Simulation summary

Calculations on Hf-substituted InGaZnO4 (R3m, 11.1% of the Ga sublattice, 1.4×10²¹ cm⁻³) (gallium and zinc occupying different crystal layers, neutral dopant superlattice, r2SCAN cell parameters of the undoped host, SOC excluded) with LAK on r²SCAN geometries (remark: the same calculation in HSE06 missed its lab check) yield a computed ΔEg (undoped host, same electron density, jellium background) of 0.017 eV, an optical gap widening in a charged cell of the undoped host with as many extra electrons and a uniform positive background of 1.343 eV, an electron effective mass from the plasma frequency (undoped host in jellium, same n) of 0.465 m_0 and a Drude plasma frequency of the pristine host with the same electron concentration and a uniform compensating background of 2.01 eV. Calculations on SiGe (F-43m) with Tl on 1.56% of the Ge sites (3.7×10²⁰ cm⁻³) (ordered alloy, periodic array of neutral dopants, at the undoped r2SCAN lattice, no spin-orbit coupling) with LAK on r²SCAN geometries (remark: the same calculation in HSE06 missed its lab check) yield a computed ΔEg (undoped host, same hole density, jellium background) of 0.007 eV, a m*_opt (undoped host + jellium, same hole concentration) of 0.314 m_0 and an unscreened plasma energy of the pristine host with as many holes and a uniform compensating background charge of 1.27 eV. With TASK on r²SCAN geometries, we obtain for SiGe (F-43m) with P on 0.926% of the Ge sites (2.2×10²⁰ cm⁻³) (ordered alloy, periodic array of neutral dopants, at the undoped r2SCAN lattice, no spin-orbit coupling) (remark: the same calculation in HSE06 missed its lab check) a computed ΔEg (undoped host, same electron density, jellium background) of -0.008 eV, an electron effective mass from the plasma frequency (undoped host in jellium, same n) of 0.306 m_0 and a Drude plasma frequency of the pristine host with the same electron concentration and a uniform compensating background of 0.989 eV. With LAK on r²SCAN+rVV10 geometries, we obtain for V-doped 2H-WS2 (P63/mmc) with 4.17% of W sites substituted (7.7×10²⁰ cm⁻³) (neutral dopants periodically arranged in the layered bulk, cell fixed to the undoped r2SCAN+rVV10 one, spin-orbit interaction omitted) (remark: the same calculation in HSE06 missed its lab check) a computed ΔEg (undoped host, same hole density, jellium background) of 0.003 eV, a m*_opt (undoped host + jellium, same hole concentration) of 0.777 m_0 and an unscreened plasma energy of the pristine host with as many holes and a uniform compensating background charge of 1.17 eV. With LAK on r²SCAN geometries, we obtain for In2O3 (Ia-3) with Cl on 2.08% of the O sites (9.5×10²⁰ cm⁻³) (periodic array of neutral dopants, at the undoped r2SCAN lattice, no spin-orbit coupling) (remark: the same calculation in HSE06 missed its lab check) a computed ΔEg (undoped host, same electron density, jellium background) of -0.006 eV, an optical gap widening in a charged cell of the undoped host with as many extra electrons and a uniform positive background of 1.180 eV, an electron effective mass from the plasma frequency (undoped host in jellium, same n) of 0.392 m_0 and a Drude plasma frequency of the pristine host with the same electron concentration and a uniform compensating background of 1.83 eV. Calculations on Si3Ge (P-4m2) with P on 6.25% of the Ge sites (7.5×10²⁰ cm⁻³) (ordered alloy, periodic array of neutral dopants, at the undoped r2SCAN lattice, no spin-orbit coupling) with TASK on r²SCAN geometries (remark: the same calculation in HSE06 missed its lab check) yield a computed ΔEg (undoped host, same electron density, jellium background) of -0.025 eV. With LAK on r²SCAN geometries, we obtain for SnO2 (tetragonal, P42/mnm) with 2.08% Cl occupancy of the O site (1.1×10²¹ cm⁻³) (periodic neutral dopants on C2v sites, pristine r2SCAN cell, no SOC) (remark: the same calculation in HSE06 missed its lab check; another form is close in energy, and other methods may prefer it) a computed ΔEg (undoped host, same electron density, jellium background) of -0.002 eV, an optical gap widening in a charged cell of the undoped host with as many extra electrons and a uniform positive background of 1.446 eV, an electron effective mass from the plasma frequency (undoped host in jellium, same n) of 0.407 m_0 and a Drude plasma frequency of the pristine host with the same electron concentration and a uniform compensating background of 1.97 eV. With DFT (r2SCAN), we obtain for heavily doped InAs (F-43m) with 3.12% substitution of In by Sn ([Sn] = 5.6×10²⁰ cm⁻³) (periodic doping, neutral charge state, lattice vectors held at pristine r2SCAN+rVV10 values, SOC off) (remark: the same calculation in HSE06 missed its lab check) a computed ΔEg (undoped host, same electron density, jellium background) of -0.008 eV.